Simulation summary

r2SCAN+rVV10 run on clean InN(10-10) surface, reaction C3H8(g) → CH(CH3)2* + H* (dissociative adsorption; CH(CH3)2 goes to the In atom and H to the N atom) at two top atoms that face each other across a trough (bare In and bare N), 1.61 nm² cell finished: Bader charge on the reacting In atom in the transition state = 1.52 e, Bader charge on the reacting N atom in the transition state = -1.44 e, Bader charge on the reacting C atom in the transition state = -0.31 e, Bader charge on the reacting H atom in the transition state = 0.35 e
r2SCAN+rVV10 run on low-cristobalite SiO2(101) carrying 4.9 single (Q³) SiOH groups per 100 Å², reaction O-InMe2* + N2O → O-InMe(OMe)* + N2 (oxidant's insertion; following O-H* + InMe3 → O-InMe2* + CH4; the grafted In is bonded to one O and one OH of the surface), 1.63 nm² cell (remark: charges from the smooth valence density) finished: net Bader charge of the reacting In at the TS = 1.57 e, net Bader charge of the reacting C at the TS = -0.20 e, net Bader charge of the reacting N at the TS = -0.02 e, net Bader charge of the reacting O at the TS = -0.56 e
r2SCAN+rVV10 run on InP (110) surface, otherwise clean, reaction Cl* + H* → HCl(g) (recombinative desorption) at two top atoms that face each other across a trough (In-Cl and P-H), 1.47 nm² cell (remark: the saddle may be that of another motion) finished: Bader charge on the reacting In atom in the transition state = 0.93 e, Bader charge on the reacting P atom in the transition state = -0.84 e, Bader charge on the reacting H atom in the transition state = 0.32 e, Bader charge on the reacting Cl atom in the transition state = -0.29 e